tetragonal MgS4SnTl2 (I-42m), Ga substitutional on Sn, substituted fraction x = 1/4 by PET-OMat-S (machine-learned potential) -> ΔE_sub -0.21 eV
Mn3SnN (Pm-3m), C substituting for N, 1 in 7 by r2SCAN (remark: doubtful) -> ΔE_sub 0.59 eV
rhombohedral LaSSbZn (R-3m), P substitutional on Sb, substituted fraction x = 1/8 by optB86b-vdW (remark: doubtful: it includes the strain energy of another functional's geometry) -> ΔE_sub -0.10 eV
monoclinic Al3InP4 (Pm), B substitutional on Al (site 2 of 3), substituted fraction x = 1/12 by HSE06 (remark: doubtful: it includes the strain energy of another functional's geometry) -> ΔE_sub 1.81 eV